| Formula | Symmetry | System | Functional | Remark | Result | lab value |
|---|---|---|---|---|---|---|
| ordered In0.75Al0.25Sb0.5As0.5 | C2 | +0.8% biaxial strain in the (100) plane | HSE | - | computed bandgap energy 0.51 eV | - |
| L12 MnNi3 | - | - | GGA-PBEsol | - | density of states at the Fermi energy 1.057 states/eV per atom; spin polarisation near the Fermi level 7.14 %; maximum atom-resolved spin moment 2.969 Bohr magnetons | ordered moment = 3.18 μB (powder, for Mn, ordered, W = 0.905, neutron diffraction) |
| ZrSnS4 | - | two-dimensional (2D) nanosheet, +1% uniaxial strain in its plane, at right angles to a shortest lattice vector | GGA-PBE | doubtful: the gap is so narrow that the bands may be inverted | hole effective mass (harmonic mean over directions) 0.345 m_e | - |
| ordered AlP0.75As0.25 | Amm2 | - | LDA | - | atomic volume 20.6 Å^3/atom | - |
| ordered Zn0.5Hg0.5S0.5Se0.5 | Pmm2 | +3% biaxial strain in the (001) plane, other dimensions held | HSE | - | computed bandgap energy 0.95 eV | - |
| ordered HgSe0.5Te0.5 | R3m | - | Stillinger-Weber (force field) | without LO-TO splitting | ω_max(Γ) 206 cm^-1 | - |
| CoSe | P63/mmc | at 3 GPa | GGA-PBEsol | - | (V − V0)/V0 -1.812 % | - |
| BaCaF2Cl2 | P4mm | - | SevenNet-0 (machine-learned potential) | - | atomic volume 20.8 Å^3/atom | - |